DFT (r2SCAN) run on FeTa6Sb2 (P-62m, #189) finished: elastic stiffness constant C33 = 265.2 GPa, elastic stiffness constant C44 = 73.97 GPa, Voigt-Reuss-Hill Poisson ratio ν_VRH = 0.331, polycrystalline longitudinal sound velocity = 4.542 km s⁻¹, transverse acoustic velocity v_T in polycrystalline form = 2.283 km s⁻¹, elastic Debye temperature θ_D = 291.3 K
TM run on Ir2RuGe (Fm-3m, #225) finished: net magnetic moment μ = 0.57 μB/atom
DFT-PBEsol run on Zr2TiRh3 (Immm), +4.5% uniaxial strain along [001] finished: average DOS within approximately ±0.2 eV of the Fermi level = 0.425 states/eV per atom, strain energy per atom = 17.17 meV atom⁻¹, tension-positive uniaxial stress = 7.533 GPa
DFT (r2SCAN) run on Sc2GeTe (P3m1, #156), P3m1-ordered, unlike-pair fraction 25% finished: average DOS within approximately ±0.4 eV of the Fermi level = 0.449 states/eV per atom, energy relative to the P63/mmc ordering = 147.3 meV atom⁻¹
DFT-PBEsol run on AlNiAsSe (R3m, #160) finished: volume per atom = 20.1 A^3/atom
hybrid DFT (HSE06) run on LuBrClI (P-1), on the lattice of LaBrClI finished: calculated energy gap = 3.67 eV
B3PW91 run on stannite Cu2ZnSiS4 (I-42m) finished: calculated smallest direct gap = 2.869 eV; vs experimental value: Cu2ZnSiS4 (wurtz-stannite, Pmn21): smallest direct gap 3.48 eV (single crystal, E parallel to c, extrapolated to 0 K, piezoreflectance)
rVV10 run on ReW2S3Se3 (Cm, #8) finished: average DOS within approximately ±0.2 eV of the Fermi level = 0.550 states/eV per atom
DD-PBE0 run on C6H10Br2HgN2S4 (P-1, #2), 1.5 GPa finished: calculated energy gap = 4.87 eV
DFT (r2SCAN) run on Al2IrCo (I4/mmm, #139) finished: reflectivity R(λ = 589 nm) = 51.06 %, refractive index at 589 nm = 2.703, k at 589 nm = 2.895, refractive index at 193 nm = 2.705, k at 193 nm = 1.567
GAM run on TaW7 (Cmmm) finished: enthalpy of formation = -0.05 eV atom⁻¹
DFT (r2SCAN) run on Zr4SiN5 (R-3m), at 6 GPa finished: cell parameter a = 3.080 Å, cell length c = 40.15 Å, mass per unit volume = 6.995 g/cm³, mean nearest-neighbour (NN) spacing = 2.165 Å, smallest first-neighbour distance of nitrogen = 2.026 Å, longest N bond length in the first coordination shell = 2.253 Å
r2SCAN+D3(BJ) run on PtHfTe4 (P2/m, #10) finished: volume per atom = 28.9 A^3/atom
DFT-PBEsol run on In2GaFe5 (P4/mmm, #123) finished: volume per atom = 13.6 A^3/atom
r2SCAN+D3(BJ) run on MoWTaS6 (Cm, #8), -1% (001) biaxial strain finished: cell parameter a = 12.11 Å, unit cell dimension b = 3.199 Å, cell length c = 9.599 Å, mass per unit volume = 6.721 g/cm³, mean nearest-neighbour (NN) spacing = 2.410 Å, smallest first-neighbour distance of tantalum = 2.430 Å
DFT (r2SCAN) run on HgO (R3m) finished: mass per unit volume = 10.23 g/cm³, mean nearest-neighbour (NN) spacing = 2.231 Å, cell parameter a = 3.807 Å, average nearest-neighbor distance at the 4-coordinate Hg site = 2.278 Å; vs experimental value: HgO (montroydite, Pnma): density 11.21 g/cm³ (298 K, X-ray density)
MEAM (force field) run on Co7Mn (Im-3m, #229) finished: B_0 = 194 GPa
DFT (r2SCAN) run on chromium(III) nitride (I4/mmm, #139), -1% (110) biaxial strain finished: cell parameter a = 2.937 Å, cell length c = 4.102 Å, mass per unit volume = 6.196 g/cm³, mean nearest-neighbour (NN) spacing = 2.051 Å, smallest first-neighbour distance of nitrogen = 2.051 Å, longest N bond length in the first coordination shell = 2.090 Å; vs experimental value: unstrained CrN (B1, Fm-3m): density 6.1 g/cm³ (X-ray density)
DFT-PBEsol run on Al2AuPd6 (Fmmm, #69) finished: wavenumber of the lowest-lying optical phonon at the Brillouin zone centre (negative if imaginary) = 65.42 cm-1
DFT-PBEsol run on Sc2AsSb (Imma, #74) finished: energy relative to the R-3m ordering = 25.83 meV atom⁻¹
hybrid DFT (HSE06) run on RuMn5 (Amm2, #38) (remark: doubtful: it relaxed to a cell whose proportions differ from the given one's by over 8%) finished: average DOS within approximately ±0.2 eV of the Fermi level = 0.831 states/eV per atom
hybrid DFT (HSE06) run on CoRuIrMgC (Pmmm, #47) finished: volume per atom = 12.1 A^3/atom
LAK run on NbV2TiO8 (P2/m, #10) finished: net magnetic moment μ = 0.25 μB/atom
QSGW run on PbPdZr (F-43m, #216), keeping the TiPdPb lattice finished: calculated smallest direct gap = 1.482 eV
DFT (r2SCAN) run on Zn2Rh4Sc2B (I4/mmm, #139) finished: enthalpy of formation = -0.78 eV atom⁻¹
DFT (r2SCAN) run on Sn2Hg3Rb2S8 (P-1, #2) finished: volume per atom = 29.5 A^3/atom
HSE06+D3 run on mercury(I) azide (P21/c, #14) finished: volume per atom = 17.3 A^3/atom
PBE0-1/3 run on K2ScTlCl6 (R3), R3 order with 20% unlike pairs (remark: doubtful: it includes the strain energy of another functional's geometry) finished: energy relative to the R3 ordering with 100% unlike pairs = -1.929 meV atom⁻¹
DFT-PBEsol run on Fe2USi2 (I4/mmm, #139) finished: net magnetic moment μ = 0.06 μB/atom
DFT (r2SCAN) run on Ni2CoCuIn2 (P3m1), +3% biaxial strain in the (0001) plane finished: calculated energy gap = 0.00 eV
DFT-PBEsol run on NiFe7 (Cmmm, #65), +3.6% (001) biaxial strain finished: net magnetic moment μ = 2.08 μB/atom
r2SCAN-L run on Mg3Y3AuSi2 (P-62m) finished: enthalpy of formation = -0.70 eV atom⁻¹